DFT results

* CGe6Si (P3m1): mBEEF (remark: doubtful: it includes the strain energy of another functional's geometry) E_form 0.31 eV atom⁻¹
* LiFeF4 (Cmmm, orthorhombic), under uniaxial strain of +1.6% in the [100] direction, other dimensions fixed: HSE06 computed VBM–CBM gap 4.62 eV
* Be2GePbP4 (I-4, tetragonal): MACE-MPA-0 (machine-learned potential) lowest ω_opt(Γ) (< 0 if imaginary) 83.91 cm⁻¹
* Zr4Pt4PbGeSn2 (Cm, monoclinic): r2SCAN computed VBM–CBM gap 1.10 eV
* Ti6PtIn (Pm-3): HSE06 (remark: doubtful: it includes the strain energy of another functional's geometry) E_form -0.41 eV atom⁻¹
* LiScSnPbO6 (R3, rhombohedral): M06-SX computed VBM–CBM gap 3.40 eV
* Mo2W5 (R-3m, rhombohedral), using the Ta2W5 cell parameters: HSE06 computed VBM–CBM gap 0.00 eV
* Ti2Cu3Ga (R-3m): r2SCAN crystallographic density Dx 7.132 g cm⁻³, average nearest-neighbour interatomic distance 2.586 Å, unit-cell edge length a 4.899 Å, c-axis length 11.97 Å, average Ti-site bond length (16 nearest neighbors) 2.902 Å
* GeSn10C (P3m1, trigonal): PBEsol (remark: without LO-TO splitting) ω_max(Γ) 509 cm⁻¹
* Ti6CN5 (P-3m1, trigonal): PBEsol average volume per atom 9.4 Å3/atom
* Hf2SnPtSe8 (P3m1, trigonal): EV93 computed VBM–CBM gap 0.41 eV
* Ir3Li (P4/mmm, tetragonal): r2SCAN ρ0λ along c 9.214 10⁻¹⁶ Ω m²
* tin dibromide (SnBr2) (C2/m, monoclinic), 4 GPa: rVV10 average volume per atom 28.4 Å3/atom
* Pd2Mg3 (P-3m1): PBEsol bulk modulus 75 GPa
* SrInN (P4/nmm, tetragonal): r2SCAN average volume per atom 20.9 Å3/atom
* rhombohedral LaCuO3, (10-10) in-plane biaxial strain of -1.5%, no out-of-plane cell relaxation: r2SCAN N(E) within ~0.2 eV of EF 0.245 states/eV per atom, energy difference ΔE with respect to the unstrained lattice 6.645 meV atom⁻¹, mean biaxial stress (tension positive) -6.521 GPa